AgMnTiS₄ in #74, neutral S on the Ag site, supercell size: 28 atoms by MGGAC → electronic density of states near the Fermi level (within about 0.4 eV) 0.230 states/eV per atom, degree of spin polarisation around EF 32.56 %, total magnetic moment per cell 0.822 μB, largest local magnetic moment (spin contribution) 3.599 μB
MnCoO4 in C2/m by HISS → theoretical maximum gap around the Fermi energy 3.100 eV, theoretical energy gap between occupied and unoccupied states 3.100 eV, largest local magnetic moment (spin contribution) 2.830 μB
BaAg₂SiS₂Te₂ (100) surface in #5, 10.7-Å-thick slab by HSE06 hybrid DFT → surface energy 0.16 J/m2
La₂Cu₃ZnSn₄ in #115 by r2SCAN meta-GGA → theoretical band gap 0.00 eV